We ran RPBE on r²SCAN geometries on Ga substituting for Ta in amorphous Ta75Si25 (mean value over the sites sampled) (remark: not checked against measurements; a learned potential made the glass; only 2 sites gave a value; sites were chosen for an easy hop of the host's atom) and found that its impurity–vacancy binding energy with a neighboring V_Ta (positive values mean attraction) is -0.06 eV.